Calculated properties

At the HSE06 hybrid DFT level, the (11-20) facet of Ir-Co-Ni-Ga compound IrCo2NiGa4 (R-3m, no. 166) (10.3 Å film) (remark: doubtful: the cells may be in different spin or electronic states, so their differences needn't come from the stated change) shows an E_vac − EF of 4.86 eV.